- monoclinic zirconium(IV) oxide, oxygen-site carbon, charge +2, spin 1, on the O site with 3 Zr at a mean 2.09 Å, about C1 symmetry, nucleus: Zr with 6 O at 2.03 to 2.32 Å and 1 C at 2.44 Å, 2.44 Å from the atom with the most spin: hybrid DFT (HSE06) (remark: this charge is never the stable one; the ground state is unsure; the isotropic part is numerically unsure by about 3 MHz; the isotropic part lacks core polarization) zirconium-91 principal hyperfine coupling (smallest in magnitude) -20.9 MHz, ⁹¹Zr hyperfine interaction tensor eigenvalue of second-largest magnitude -21.3 MHz, largest-magnitude principal value of the ⁹¹Zr hyperfine tensor -37.4 MHz